## monoclinic Sn<sub>2</sub>GeO<sub>3</sub> [C2/c]
DFT-PBEsol results
enthalpy of formation: -0.98 eV per atom

## monoclinic C<sub>8</sub>H<sub>4</sub>Cl<sub>2</sub>N<sub>2</sub> [C2/c]
r²SCAN-L results
calculated energy gap: 2.63 eV

## monoclinic Sn<sub>2</sub>HgC<sub>3</sub>N<sub>6</sub> [C2/m]
DFT-PBEsol results
directional harmonic mean hole mass ⟨1/m<sub>h</sub>*⟩⁻¹: 0.740 m0

## tetragonal PtPd<sub>2</sub>Au [P4/mmm]
hybrid DFT (HSE06) results
mean atomic volume: 15.6 Å^3/atom

## triclinic C<sub>8</sub>H<sub>6</sub>O<sub>4</sub>S<sub>2</sub>W [P-1], at 3 GPa
HSE06+D3 results
average electron effective mass: 2.82 m0

## CdAlH5 [Immm]
PET-MAD-S 1.6 (machine-learned potential) results
remark: without LO-TO splitting
highest-frequency Γ mode without LO–TO splitting: 1893 cm⁻¹

## trigonal CsSnSbBr<sub>6</sub> [P312]
DFT (r2SCAN) results
bulk modulus: 11 GPa

## tetragonal RuCo<sub>2</sub>PdNi<sub>4</sub> [P-4m2]
DFT (r2SCAN) results
density of electronic states g(E) within roughly 0.2 eV on either side of the Fermi level: 0.717 states/eV per atom
spin polarisation in the vicinity of the Fermi level: -47.39 %
highest spin moment of any atom: 2.085 Bohr magnetons